| formula | symmetry | system | theory | remark | result |
|---|---|---|---|---|---|
| Ni3Ga | I4/mmm | -0.75% uniaxial strain along [110] | HISS | - | density of states within about 0.2 eV of the Fermi level 0.395 states/eV per atom; mean Fermi velocity 5.538 10⁵ m/s; energy relative to the unstrained cell 0.259 meV/atom; uniaxial stress, positive in tension -1.038 GPa |
| Cs2MgSnS4 | I-42m, tetragonal | - | GGA-PBEsol | - | theoretical smallest direct gap 2.349 eV |
| Cd3AsCl3 | Pm | - | r2SCAN meta-GGA | - | theoretical band gap 1.2 eV |
| ordered W0.5Mo0.5Se0.5Te1.5 | P-6m2, hexagonal | - | r2SCAN+rVV10 | - | hole mass (harmonic mean over directions) 0.678 m_e |
| Y4Zn3Ga | R-3m, rhombohedral | - | r2SCAN-L | - | density of states within about 0.2 eV of the Fermi level 0.844 states/eV per atom |
| antiperovskite Mn4N | - | - | PBEsol+DMFT | - | largest lasting moment of a d shell in the paramagnet 3.862 μB; largest instantaneous moment of a d shell 3.953 μB |
| Rb3SbTe4 | I-43m | - | HSE06 hybrid DFT | - | theoretical smallest direct gap 1.523 eV; elastic constant C11 19.86 GPa; elastic constant C12 4.22 GPa; elastic constant C44 -0.74 GPa |
| TiVMo2N2 | Amm2, orthorhombic | - | HSE06 hybrid DFT | - | density of states within about 0.2 eV of the Fermi level 0.432 states/eV per atom |
| C16H12Se2 | P21, monoclinic | - | HSE06+D3 | doubtful | mean electron effective mass 9.21 electron masses |
| BaBe2NiB2O6F2 | P-3, trigonal | - | PET-OMat-S (machine-learned potential) | - | bulk modulus 104 GPa |
| Ag2CdPbSSe3 | Amm2, orthorhombic | - | MACE-MPA-0 (machine-learned potential) | - | shear modulus (Hill average) 7.08 GPa; Young's modulus (Hill average) 20.07 GPa; Poisson's ratio (Hill average) 0.418; longitudinal speed of sound in a polycrystal 2.939 km/s; transverse speed of sound in a polycrystal 1.105 km/s; elastic Debye temperature 121.8 K |
| ordered HfTa0.5Nb0.5Cr4 | P-4m2, tetragonal | - | MACE-MPA-0 (machine-learned potential) | - | shear modulus (Hill average) 70.79 GPa; Young's modulus (Hill average) 190.2 GPa; elastic constant C11 303.0 GPa; elastic constant C12 141.2 GPa; elastic constant C13 164.8 GPa; elastic constant C33 279.7 GPa |